Calculated properties

Calculations on the Ag_Si defect in amorphous SiO2 (site-averaged) with HSE06 (remark: this method missed its lab check; a learned potential made the glass; HSE06 spreads holes too much in silica) yield an Et − EV, vertical transition -2 → -1 of 3.39 eV and an E_CBM − ε_vert(-2→-1) of 4.10 eV.